DFT results

In2(CN2)3 (space group No. 150) | DFT-r2SCAN | volume per atom: 13.9 Å³/atom